trigonal Cd2PbS2Te [P3m1, #156] was studied in r2SCAN, where its volumetric mass density equals 5.410 g cm⁻³, its mean nearest-neighbor separation equals 2.650 Å, its lattice constant a equals 4.403 Å, its c-axis length equals 11.40 Å and its average of the 4 shortest interatomic distances from the Pb site equals 2.932 Å.

Within MACE-MPA-0 (machine-learned potential), tetragonal Al4N3P [I-42m, #121] is found to have a Hill-averaged shear modulus GH of 77.17 GPa, a VRH Young's modulus of 198.5 GPa, a C11 of 219.1 GPa, a C12 of 111.1 GPa, a C13 of 132.0 GPa and a C33 of 206.1 GPa.

Within PBEsol, Ta3W [Cmcm] is found to have a dimensionless electron–phonon coupling λel-ph of 0.575 and an electron mean free path at room temperature of 5.906 nm.

Within r²SCAN+D3(BJ), hexagonal O2Si [P6_322, #182] is found to have a formation energy of -3.0 eV atom⁻¹. In the lab, O2Si (phase not stated) shows a formation enthalpy of -217.7 kcal/mol (298 K, crystalline).

Ba2LaNbO6 [C2/m] (-1% uniaxial strain along [010]) was studied in DD-RSH-CAM+SOC, where its computed lowest direct band-gap energy E_dir equals 5.869 eV.

triclinic MoNi10V [P-1, #2] was studied in PBEsol, where its formation energy equals -0.1 eV atom⁻¹.

orthorhombic CdLa2Si2 [Immm, #71] was studied in HSE06 (remark: doubtful: it includes the strain energy of another functional's geometry), where its formation energy equals -0.6 eV atom⁻¹.

Within LDA, monoclinic ordered Zr2PSe1.5S0.5 [Pm, #6] (remark: doubtful: it includes the strain energy of another functional's geometry) is found to have a formation energy of -1.5 eV atom⁻¹.

tetragonal CsNaPo [P4/nmm, #129] was studied in PET-MAD-S 1.6 (machine-learned potential), where its V/N equals 43 Å³/atom.

SnTiSi2O7 [C2] (on the lattice of SnZrSi2O7) was studied in LC-ωPBE, where its computed band gap equals 7.8 eV.

Within HSE06, orthorhombic Hf3N4Ru [Cmmm, #65] is found to have a computed band gap of 0.0 eV.

Within r2SCAN, tetragonal Cu2LaO2ScTe2 [P4mm, #99] is found to have an effective mass of electrons of 0.87 m0.

Within optB88-vdW, trigonal Ag2Ga2Zn [P-3m1, #164] is found to have a N(E) within ~0.2 eV of EF of 0.214 states/eV per atom.

Within PET-OMAD-S (machine-learned potential), rhombohedral ordered Al0.2Sc0.4Ga0.4N [R-3m, #166] is found to have a formation energy of -1.1 eV atom⁻¹.

Within DD-RSH-CAM, tetragonal Ag2MgS4Si [I-4, #82] is found to have a computed band gap of 3.5 eV.

TiNi2Si2 [I4/mmm] (at 10 GPa) was studied in r2SCAN, where its lattice constant a equals 3.513 Å, its c-axis length equals 9.804 Å, its volumetric mass density equals 6.078 g cm⁻³, its mean nearest-neighbor separation equals 2.312 Å and its average of the 16 shortest interatomic distances from the Ti site equals 2.868 Å.